Simulation summary

Calculations on CuAlTe2 (space group I-42d, no. 122) with the study of doping limits (r²SCAN+rVV10, against HSE06's band edges) yield an n-type Fermi-level limit below EC of 1.44 eV and a p-type doping limit above the VBM of -0.33 eV.
With r²SCAN+rVV10, we obtain for the (011) surface of Hf2MoO6 (space group P21/c) a surface energy γ of 1.5 J/m2.
With DFT (r2SCAN), we obtain for WAl15C8 (space group P3m1) a mean atomic volume of 13 Å³/atom.
With hybrid DFT (HSE06), we obtain for ZnSnSbP (space group Cc, no. 9) a net magnetization of 0.0 Bohr magnetons per atom.
Calculations on the (110) surface of BaZn2Si2O7 (space group Cmcm) with DFT (r2SCAN) (remark: about 1.3 eV less on a face of like energy) yield a CBM depth below vacuum (semi-local functional) of 3.07 eV and a semilocal ionization energy of 7.08 eV.
With r²SCAN+rVV10, we obtain for the (011) face of BaSrCeBiO6 (space group P-1, no. 2) (remark: may be polar) a surface energy γ of 0.8 J/m2.
With hybrid DFT (HSE06), we obtain for MgZn2Te3 (space group Cc, no. 9) a calculated VBM–CBM gap of 2.5 eV.
Calculations on AgAu3In4Te8 (space group P1, no. 1) with hybrid DFT (HSE06) (remark: without spin-orbit coupling) yield a calculated VBM–CBM gap of 0.3 eV.
With hybrid DFT (HSE06), we obtain for AgZn2AlO4 (space group I-42m, no. 121) a calculated lowest direct bandgap of 2.43 eV and a calculated SOC-corrected band gap of 1.88 eV.
Calculations on a neutral S vacancy in Ag2HgGeS4 (space group Pc) with DFT (r2SCAN) yield a net moment change per monovacancy (ΔM_vac) of 0.00 μB.
With optB86b-vdW, we obtain for LiCaP (space group Pnma) a net magnetization of 0.0 Bohr magnetons per atom.
With DFT (r2SCAN), we obtain for Dy2Ta3Ge4 (space group P2_1/c, no. 14) (remark: 4f levels left out) a calculated VBM–CBM gap of 0.0 eV.
Calculations on a neutral O monovacancy (VO) in delafossite CuFeO2 (space group R-3m, no. 166) (O-rich) with r²SCAN+U yield a formation energy E_f of 4.5 eV.
With DFT (r2SCAN), we obtain for the (013) surface of Pd2In (space group Pnma) a r²SCAN adsorption energy of O of 1.06 eV.
With DFT (r2SCAN), we obtain for YRu2B2 (space group Fddd, no. 70) a calculated VBM–CBM gap of 0.0 eV.
Calculations on MgSnP2 (space group I-42d, no. 122) with the study of doping limits (r²SCAN, against HSE06's band edges) yield an n-type Fermi-level limit below EC of 0.18 eV, a p-type doping limit above the VBM of 0.65 eV and a lesser of the p-type doping limit above EV and the n-type doping limit below EC of 0.18 eV.
Calculations on CaSn4Te5 (space group I4/mmm, no. 139) with optB86b-vdW yield a mass density of 5.94 g/cm³ and a decomposition energy ΔEd (compound minus competing phases) of 9 meV atom⁻¹.
With r²SCAN+rVV10, we obtain for Tl2HgBr8 (space group C2/m, no. 12) a G of 6 GPa and a Young's modulus of 17 GPa.
When CdSnP2 (I-42d) is measured, the band gap is 1.14 eV. Calculations on CdSnP2 chalcopyrite with DFT (r2SCAN) yield a calculated VBM–CBM gap of 0.8 eV.
With r²SCAN+rVV10, we obtain for Cd6SiTe8 (space group F-43m, no. 216) a formation energy per atom of -0.4 eV/atom.
With DFT (r2SCAN), we obtain for Zr2CN (space group R-3m, no. 166) a mass density of 6.88 g/cm³, a decomposition energy ΔEd (compound minus competing phases) of 7 meV atom⁻¹, a cohesion energy of 7.46 eV/atom and a N(EF) of 0.25 per eV per atom.
With DFT (r2SCAN), we obtain for the (10-11) surface of AlB2-type TaB2 (space group P6/mmm) (remark: on (10−11), next to B and Ta) a dissociation barrier of adsorbed H2 (r2SCAN) of 0.41 eV, a dissociative adsorption barrier of gas-phase H2 (r2SCAN) of 0.061 eV, an EFS(H2 dissociation, adjacent fragments, r²SCAN) of -0.21 eV and a transition-state (TS) energy for H2 splitting at the r2SCAN level of 0.06 eV.
With DFT (r2SCAN), we obtain for a neutral Si monovacancy (VSi) in diopside (CaMgSi2O6) (space group C2/c, no. 15) a net moment change per monovacancy (ΔM_vac) of 2 μB.
Calculations on NiAsO3 (space group P-31m, no. 162) with r²SCAN+U+rVV10 yield a mass density of 4.86 g/cm³ and a decomposition energy ΔEd (compound minus competing phases) of 100 meV atom⁻¹.
With DFT (r2SCAN), we obtain for La4Cu3Si (space group Pmm2, no. 25) a net magnetization of 0.0 Bohr magnetons per atom.
Calculations on the (331) face of Gd2Ti2O7 (space group Fd-3m, no. 227) with DFT (r2SCAN) yield a surface energy γ of 1.2 J/m2.
With r²SCAN+rVV10, we obtain for Pr5CoSb2 (space group Pnma, no. 62) a bulk modulus of 57 GPa.
With DFT (r2SCAN), we obtain for NbRh (space group Pmma, no. 51) a particle elongation (Gibbs–Wulff construction) of 1.02, a flatness of the minimum-surface-energy crystal shape of 1.04, a fractional area of the dominant set of symmetry-equivalent faces on the Wulff polyhedron of 16.1 %, a Wulff-averaged surface energy of 2.39 J/m2, a formation energy of a 5-nanometer particle of -0.152 eV/atom and a Wulff shape sphericity Ψ of 0.95.
Calculations on the (211) face of VMo2O6 (space group P4_2/mnm, no. 136) with r²SCAN+U+rVV10 yield a work function of 5.2 eV.
Calculations on ZnAl2GeN4 (space group Pmn2_1, no. 31) with HSE06 with spin-orbit coupling where it matters, averaged at 300 K, over all directions yield a direction-averaged hole mass from HSE06 of 1.76 m0.
Calculations on CaGa2O(BO3)2 (space group R32, no. 155) with hybrid DFT (HSE06) yield a formation energy per atom of -2.5 eV/atom.
With BEEF-vdW, we obtain for MgPd3 (space group I4/mmm) a formation energy per atom of -0.5 eV/atom.